Calculated properties

Task: estimate the r2SCAN meta-GGA result for HfTi₂C (Cmmm, #65) (on the lattice of HfTi2O).
Answer: calculated band gap 0.00 eV

Q: What does PBEsol+DMFT give for LaRuGe₂ (R3̄m, #166)?
A: The calculated band gap is 0.00 eV.

Task: estimate the HSE06 hybrid DFT result for V₄Cr (R3̄m, #166) (+1.5% shear strain between [11-20] and [0001]).
Answer: calculated band gap 0.00 eV

Task: estimate the DFT-LDA result for Ta₈Pd (I4/mmm, #139) (at 3 GPa).
Answer: calculated band gap 0.00 eV

Task: estimate the HSE06 hybrid DFT result for Hf₂CrIn (P4/mmm, #123) (+1.6% uniaxial strain along [100]).
Answer: calculated band gap 0.00 eV

Q: What does LAK give for Y₂SiTe (I4₁/amd, #141)?
A: The calculated band gap is 0.00 eV.

Q: What does r2SCAN+SOC give for Tl₂AsBi (I4̄2d, #122)?
A: The calculated band gap is 0.00 eV.

Q: What does WC give for Ta₅Ni (C2/m, #12)?
A: The calculated band gap is 0.00 eV.

Q: What does HSE06 hybrid DFT give for Pt₄S₂SeOTe₄ (Cm, #8)?
A: The calculated band gap is 0.00 eV.

Q: What does DFT (PBEsol) give for Cd₂AsI (I4̄2d, #122)?
A: The calculated band gap is 0.60 eV.

Experimentally, Li3Sb (Fm-3m) has a band gap of 1.25 eV (β).
Q: What does GW (G0W0@PBEsol) give for beta-lithium antimonide?
A: The calculated band gap is 1.35 eV.

Task: estimate the PBEsol+D3(BJ) result for SrCa₂As₂ (P3̄m1, #164) (+2.4% biaxial strain in the (0001) plane).
Answer: calculated band gap 1.33 eV

Task: estimate the HSE06 hybrid DFT result for CaZn4S5 (I-4m2).
Answer: calculated band gap 3.15 eV

Task: estimate the DFT-LDA result for Ba₂HfO₄ (I4/mmm, #139).
Answer: calculated band gap 3.29 eV

Task: estimate the r2SCAN+D3(BJ) result for TaPO₅ (P4/nmm, #129) (on the lattice of TaSbO5).
Answer: calculated band gap 3.38 eV

As measured, WMoC2 (hexagonal, P-6m2) has a band gap of 0 eV (a metal, no gap).
Q: What does DFT-LDA give for WMoC2 (Pmm2)?
A: The calculated band gap is 0.00 eV.

As measured, unstrained CuCrO2 (R-3m) has a band gap of 3.2 eV.
Q: What does DFT (PBEsol) give for cuprous chromite (Cmcm, #63) (+3% uniaxial strain along [100], other dimensions held)?
A: The calculated band gap is 1.15 eV.

Q: What does DFT (PBEsol) give for CGe₂Si₂ (R3m, #160)?
A: The calculated band gap is 0.00 eV.

Q: What does DD-RSH-CAM give for Li₂MgCl₄ (Cmmm, #65)?
A: The calculated band gap is 9.26 eV.

Q: What does DFT (PBEsol) give for Si2N2O (Cmc21) (+3% biaxial strain in the (001) plane)?
A: The calculated band gap is 4.51 eV.

Task: estimate the HSE06 hybrid DFT result for In₇AlP₈ (F4̄3m, #216) (on the lattice of In7AlAs8).
Answer: calculated band gap 1.05 eV

Q: What does r2SCAN meta-GGA give for Y₆WO₁₂ (R3̄, #148) (-2.4% uniaxial strain along [0001])?
A: The calculated band gap is 3.45 eV.

Q: What does PBEsol+D3(BJ) give for Al₃InTe₄ (Pm3̄m, #221)?
A: The calculated band gap is 0.00 eV.

Q: What does r2SCAN+rVV10 give for Ni2Ag3 (R-3m) (on the lattice of Pt2Ag3)?
A: The calculated band gap is 0.00 eV.